According to r²SCAN, antiperovskite lithium oxychloride (biaxially strained by +0.75% in the (111) plane) has a strain-induced change in total energy of 0.477 meV per atom and an average in-plane stress (σxx + σyy)/2 (tensile > 0) of 0.994 GPa.
According to GFN1-xTB (tight binding), a two-dimensional (2D) nanosheet of ordered Mo0.25W0.75S0.5Se1.5 (in-plane strain: +2%, biaxial) has a strain-induced change in total energy of 8.910 meV per atom and a mean in-plane stress (σxx + σyy)/2 (negative in compression) of 2.207 N/m.
At the GGA-PBEsol level, Co7Mn in P4/mmm, tetragonal (biaxially strained by -2.4% in the (001) plane) (remark: doubtful) shows a strain-induced change in total energy of 13.11 meV per atom.
According to GGA-PBE, Al2AsP in P-4m2 (-1% uniaxial strain along [110]) has a strain-induced change in total energy of 0.560 meV per atom and an axial stress under uniaxial loading (tensile positive) of -0.773 GPa.